{"formula": "Al3Sc(111) slab with Al/Sc termination carrying adsorbed Al(N(CH3)2)", "xc": "rev-vdW-DF2", "net Bader charge on the adsorbate [e]": 0.03, "work function change on adsorption (one adsorbate per 1.16 nm²) [eV]": -0.23, "highest harmonic wavenumber of the adsorbate [cm-1]": 2972}
{"formula": "W(CH3C(CH2)(CH3)N)/W(110)", "xc": "rev-vdW-DF2", "net Bader charge on the adsorbate [e]": -1.09, "work function change on adsorption (one adsorbate per 1.14 nm²) [eV]": -0.67, "highest harmonic wavenumber of the adsorbate [cm-1]": 3008}
{"formula": "MoHCp adsorbed on Mo(321)", "xc": "rev-vdW-DF2", "net Bader charge on the adsorbate [e]": -1.32, "work function change on adsorption (one adsorbate per 1.11 nm²) [eV]": -0.37, "highest harmonic wavenumber of the adsorbate [cm-1]": 3070}
{"formula": "SiMe4 adsorbed on Si0.5Ge0.5(100)-(2×1), with one Cl on each dimer atom", "case": "coverage 0.82 per nm², intact", "xc": "r2SCAN+rVV10", "remark": "one random arrangement of the alloy", "net Bader charge on the adsorbate [e]": 0.01, "vacuum level shift on adsorption [eV]": -0.01}
{"formula": "HfCl4 on a fluorinated bixbyite Y2O3(111) slab with 9.3 surface F per nm²", "case": "intact molecule, surface coverage 0.52 nm^-2", "xc": "r2SCAN+rVV10", "remark": "one of several forms of this termination", "net Bader charge on the adsorbate [e]": -0.25, "vacuum level shift on adsorption [eV]": 0.79}
{"formula": "SiHCl3 adsorbed on Cl-terminated Si(100)-(2×1) with one Cl per dimer atom", "case": "intact molecule, surface coverage 0.85 nm^-2", "xc": "r2SCAN+rVV10", "net Bader charge on the adsorbate [e]": 0.00, "vacuum level shift on adsorption [eV]": -0.20}
{"formula": "CO adsorbed on β-Si3N4(0001) with 6.0 NH2 and 6.0 NH per nm²", "case": "coverage 0.67 per nm², intact", "xc": "r2SCAN+rVV10", "remark": "at best metastable, as a reacted form is lower in r2SCAN+rVV10", "net Bader charge on the adsorbate [e]": -0.02, "vacuum level shift on adsorption [eV]": 0.07}
{"formula": "dicobalt hexacarbonyl tert-butylacetylene adsorbed on a free monolayer of MoS2, with one top S in 16 missing", "case": "intact molecule, surface coverage 0.72 nm^-2", "xc": "r2SCAN+rVV10", "net Bader charge on the adsorbate [e]": -0.04, "vacuum level shift on adsorption [eV]": 0.12}
{"formula": "HF adsorbed on α-cristobalite SiO2(101) with 4.9 Si-CH3 per nm²", "case": "coverage 0.61 per nm², intact", "xc": "r2SCAN+rVV10", "net Bader charge on the adsorbate [e]": -0.04, "vacuum level shift on adsorption [eV]": 0.21}
{"formula": "CHC on O/Ir(211) at an O precoverage of 5.5 atoms/nm²", "case": "supercell area of 1.09 nm²", "xc": "rev-vdW-DF2", "net Bader charge on the adsorbate [e]": -0.41, "work function change on adsorption [eV]": -0.04, "highest harmonic wavenumber of the adsorbate [cm-1]": 3013}
{"formula": "Si2 adsorbed on Si-terminated MnP-type RhSi(011) (axes b < a < c)", "xc": "rev-vdW-DF2", "net Bader charge on the adsorbate [e]": 0.74, "work function change on adsorption (one adsorbate per 1.58 nm²) [eV]": -0.08, "highest harmonic wavenumber of the adsorbate [cm-1]": 365}
{"formula": "CH2C* on Si-terminated IrSi(011) (setting with b < a < c)", "xc": "rev-vdW-DF2", "net Bader charge on the adsorbate [e]": -0.67, "work function change on adsorption (one adsorbate per 1.57 nm²) [eV]": -0.21, "highest harmonic wavenumber of the adsorbate [cm-1]": 3027}
{"formula": "Co(CH3CH(CH3)NC(CH3)NC(CH3)CH3)(iPr-amd) adsorbed on Co/Si-terminated CoSi(100)", "case": "iPr-amd: N,N'-diisopropylacetamidinate", "xc": "rev-vdW-DF2", "remark": "some starts fell apart, so it may be short-lived", "net Bader charge on the adsorbate [e]": -1.06, "work function change on adsorption (one adsorbate per 1.56 nm²) [eV]": -1.62, "highest harmonic wavenumber of the adsorbate [cm-1]": 3129}
{"formula": "surface-bound SiF2N(CH3)2 on silicon-terminated Mo3Si(110)", "xc": "rev-vdW-DF2", "net Bader charge on the adsorbate [e]": -0.47, "work function change on adsorption (one adsorbate per 1.35 nm²) [eV]": -0.15, "highest harmonic wavenumber of the adsorbate [cm-1]": 3025}
{"formula": "RuO4 adsorption on fluorinated β-Ga2O3(010) (2.9 F_t and 8.7 F_br per nm²)", "case": "intact molecule, surface coverage 0.73 nm^-2", "xc": "r2SCAN+rVV10", "remark": "the surface is metastable, as it has a lower form", "net Bader charge on the adsorbate [e]": 0.06, "vacuum level shift on adsorption [eV]": -0.53}
{"formula": "O3 adsorbate on a hydroxylated monoclinic HfO2(001) surface with a bridging OH coverage of 7.6 per nm²", "case": "intact molecule, surface coverage 0.95 nm^-2", "xc": "r2SCAN+rVV10", "net Bader charge on the adsorbate [e]": -0.24, "vacuum level shift on adsorption [eV]": 0.08, "magnitude of the adsorbate's Hirshfeld spin moment [μB]": 0.27}
{"formula": "atomic H adsorbed on amorphous Al2O3 with 7.2 F per nm²", "case": "coverage of 0.90 × 10¹⁴ cm⁻²", "xc": "r2SCAN+rVV10", "remark": "one small patch, and a learned potential made the glass; the surface is metastable, as it has a lower form", "net Bader charge on the adsorbate [e]": 0.66, "vacuum level shift on adsorption [eV]": -0.34, "magnitude of the adsorbate's Hirshfeld spin moment [μB]": 0.01}
{"formula": "CH2C on the (111) surface of nickel", "xc": "rev-vdW-DF2", "net Bader charge on the adsorbate [e]": -0.41, "work function change on adsorption (one adsorbate per 0.85 nm²) [eV]": -0.34, "highest harmonic wavenumber of the adsorbate [cm-1]": 3072}
{"formula": "CH3CH2CH2CH2 on the (0001) surface of cobalt", "xc": "rev-vdW-DF2", "net Bader charge on the adsorbate [e]": -0.32, "work function change on adsorption (one adsorbate per 0.85 nm²) [eV]": -0.95, "highest harmonic wavenumber of the adsorbate [cm-1]": 3012}
{"formula": "CH3C(C)CH3 on the (0001) surface of ruthenium", "xc": "rev-vdW-DF2", "net Bader charge on the adsorbate [e]": -0.49, "work function change on adsorption (one adsorbate per 1.02 nm²) [eV]": -0.55, "highest harmonic wavenumber of the adsorbate [cm-1]": 2990}
{"formula": "CoCp(CO)2 adsorbed on bare RuAl(110)", "case": "intact molecule, surface coverage 1.00 nm^-2", "xc": "r2SCAN+rVV10", "net Bader charge on the adsorbate [e]": -1.54, "work function change on adsorption [eV]": -0.58}
{"formula": "TiBr4 on unpassivated CoSi2(111), Si-Co-Si trilayer-terminated", "case": "intact molecule, surface coverage 0.91 nm^-2", "xc": "r2SCAN+rVV10", "remark": "partly dissociated, with a bond stretched by over 18%; at best metastable, as a reacted form is lower in r2SCAN+rVV10", "net Bader charge on the adsorbate [e]": -0.39, "work function change on adsorption [eV]": -0.24}
{"formula": "CHCCHCHC(ads) on the mixed Mo–Si termination of tetragonal MoSi2(110)", "xc": "rev-vdW-DF2", "net Bader charge on the adsorbate [e]": -3.42, "work function change on adsorption (one adsorbate per 1.25 nm²) [eV]": -0.15, "highest harmonic wavenumber of the adsorbate [cm-1]": 3033}
{"formula": "adsorbed CH3CH2CH2C on Si-terminated C54-TiSi2(111)", "xc": "rev-vdW-DF2", "net Bader charge on the adsorbate [e]": -1.72, "work function change on adsorption (one adsorbate per 1.36 nm²) [eV]": -0.22, "highest harmonic wavenumber of the adsorbate [cm-1]": 3010}
{"formula": "Rh(CH2CHCH2) on the (111) surface of rhodium", "xc": "rev-vdW-DF2", "net Bader charge on the adsorbate [e]": 0.18, "work function change on adsorption (one adsorbate per 1.01 nm²) [eV]": -0.79, "highest harmonic wavenumber of the adsorbate [cm-1]": 3114}
{"formula": "GaCl3 on an initially clean (110) surface of NiAl", "case": "intact molecule, surface coverage 1.08 nm^-2", "xc": "r2SCAN+rVV10", "remark": "at best metastable, as a reacted form is lower in r2SCAN+rVV10", "net Bader charge on the adsorbate [e]": -0.92, "work function change on adsorption [eV]": 0.71}
{"formula": "clean p(2×2) Ge(100) with tilted (buckled) surface dimers and adsorbed GeH4", "case": "intact molecule, surface coverage 0.78 nm^-2", "xc": "r2SCAN+rVV10", "remark": "at best metastable, as a reacted form is lower in r2SCAN+rVV10", "net Bader charge on the adsorbate [e]": 0.05, "vacuum level shift on adsorption [eV]": -0.33}
{"formula": "CCCC adsorbed on IrAl(110) exposing both Al and Ir atoms", "xc": "rev-vdW-DF2", "net Bader charge on the adsorbate [e]": -1.68, "work function change on adsorption (one adsorbate per 1.02 nm²) [eV]": -0.10, "highest harmonic wavenumber of the adsorbate [cm-1]": 1698}
{"formula": "AlMe3 adsorbed on AlN(0001), with NH2 on three in four of the top Al atoms and NH3 on the rest", "case": "intact molecule, surface coverage 1.00 nm^-2", "xc": "r2SCAN+rVV10", "remark": "the slab has an unscreened polarization field", "net Bader charge on the adsorbate [e]": 0.00, "vacuum level shift on adsorption [eV]": 1.14}
{"formula": "acac adsorbed on Al/Co-terminated CoAl(110)", "case": "acac: acetylacetonate", "xc": "rev-vdW-DF2", "net Bader charge on the adsorbate [e]": -1.84, "work function change on adsorption (one adsorbate per 0.91 nm²) [eV]": -0.86, "highest harmonic wavenumber of the adsorbate [cm-1]": 3031}
{"formula": "HfCl4 adsorbed on GaN(0001), with NH2 on three in four of the top Ga atoms and NH3 on the rest", "case": "coverage 0.95 per nm², intact", "xc": "r2SCAN+rVV10", "remark": "the slab has an unscreened polarization field", "net Bader charge on the adsorbate [e]": -0.22, "vacuum level shift on adsorption [eV]": 2.43}
{"formula": "B2H6 adsorbed on bare monoclinic ZrO2(-111)", "case": "coverage 0.75 per nm², intact", "xc": "r2SCAN+rVV10", "remark": "at best metastable, as a reacted form is lower in r2SCAN+rVV10", "net Bader charge on the adsorbate [e]": 0.01, "vacuum level shift on adsorption [eV]": -0.22}